Within DFT-PBE, alpha-PbCsI3 in Pm-3m is found to have a ρ_calc of 4.547 g/cm3, a nearest-neighbor distance averaged over all atoms of 3.470 Å, a unit-cell parameter a of 6.409 Å and a mean bond length between the I site and its 2 nearest neighbours of 3.204 Å. Measurements on it find a = 6.289 Å (cubic perovskite).
Within PBE+D2, AlLiSi2N4 in I-4 (remark: doubtful: it includes the strain energy of another functional's geometry) is found to have an enthalpy of formation of -1.34 eV atom⁻¹.